We ran r²SCAN+rVV10 on amorphous silicon-nitrogen (46.5 at.% Si and 53.5 at.% N, density 2.68 g/cm³) (remark: a learned potential made the glass) and found that its glass-limit thermal conductivity at room temperature from Cahill's formula is 1.5 W/m-K, its high-temperature limit of the Cahill-Pohl minimum thermal conductivity is 2.1 W/m-K, its longitudinal sound velocity is 9.50 km/s and its transverse sound velocity is 5.74 km/s.

We ran r²SCAN+rVV10 on a-Al0.58Si0.28Ca0.14O1.57 (remark: a learned potential made the glass) and found that its glass-limit thermal conductivity at room temperature from Cahill's formula is 1.2 W/m-K, its high-temperature limit of the Cahill-Pohl minimum thermal conductivity is 1.5 W/m-K, its longitudinal sound velocity is 6.69 km/s and its transverse sound velocity is 3.71 km/s.